Computed values

When the (110) surface of Al2MnCu [P4/mmm] (7.9 Å film) is calculated with WC, the magnetization M is 0.60 μB per atom.

We ran r²SCAN on the (100) surface plane of FeLiP [No. 129] (9.1 Å thick film) (remark: doubtful: it includes the strain energy of another functional's geometry) and found that its surface energy γ is 1.78 J m-2.

When an ultrathin sheet of MoSeTe [No. 31] (2-layer stack) is calculated with LDA (remark: doubtful), the ionization energy is 5.13 eV.

When Sn2CGe [R3m] is calculated with RPBE, the mean density of states in a window of roughly ±0.4 eV centred on E_F is 0.190 states/eV per atom.

We ran revPBE on AgAuSn [I4mm] (remark: doubtful) and found that its mean Fermi speed is 10.10 10⁵ m/s.

When a neutral cadmium-on-lead antisite defect in PbCdNa₂ [No. 216] (relative to the pure elements, supercell of 32 atoms) is calculated with PET-OMat-S (machine-learned potential), the defect formation energy is 0.09 eV.

We ran GGA-PBE on a neutral C interstitial in Al [Fm-3m] (36-atom cell, from the pure elements) (remark: doubtful: it includes the strain energy of another functional's geometry) and found that its defect formation energy is 1.52 eV.

When the (110) surface plane of MoHfN₂O₂ [No. 12] (7.5 Å thick film) is calculated with GGA-PBEsol (remark: doubtful: the cells may differ in a second way, such as a distortion that only some of them made, so their differences needn't come from the stated change), the surface energy γ is 0.47 J m-2.